Simulation summary

rubidium lead fluoride (space group R3c), element: F, temperature: 800, vacancies: 0; PET-MAD corrected by r2SCAN, by classical dynamics; log10 of F's tracer diffusion coefficient (or its upper limit) at 800 K in the perfect crystal, in dynamics under a potential corrected by DFT: -5.60 cm²/s; log ionic conductivity of F (or its upper limit) at 800 K in the perfect crystal: -0.86 log₁₀ of S/cm; activation energy of F's diffusion in the perfect crystal, in dynamics under a potential corrected by DFT: 0.40 eV
LaPbTlF₆ (space group Imm2), element: F, temperature: 800, vacancies: 0; PET-MAD corrected by r2SCAN, by classical dynamics; log10 of F's tracer diffusion coefficient (or its upper limit) at 800 K in the perfect crystal, in dynamics under a potential corrected by DFT: -5.01 cm²/s; log ionic conductivity of F (or its upper limit) at 800 K in the perfect crystal: -0.04 log₁₀ of S/cm; activation energy of F's diffusion in the perfect crystal, in dynamics under a potential corrected by DFT: 0.26 eV